compound, symmetry, case, method, remark, formation enthalpy [eV]
Ta3NbS8, Cm, "neutral S vacancy (site 2 of 4), 24-atom cell, from the pure elements", LDA, doubtful: it includes the strain energy of another functional's geometry, 3.03
Na6Cl5I, #65, "neutral Na vacancy (V_{Na}) (site 1 of 4), supercell size: 24 atoms, reference: pure elements", PBE, doubtful: it includes the strain energy of another functional's geometry, 3.81
spinel Sn3N4, Fd-3m, "neutral N interstitial, 28-atom cell, Sn-rich", MACE-MPA-0 (machine-learned potential), -, 2.85
InAl2Sb3, #156, "neutral Sb vacancy (V_{Sb}) (site 4 of 6), supercell size: 36 atoms, reference: pure elements", AM05, doubtful: it includes the strain energy of another functional's geometry, 1.89